Calculated properties

## RbCs<sub>2</sub>P (Fm-3m, cubic)
hybrid DFT (HSE06) results
computed direct band gap: 1.704 eV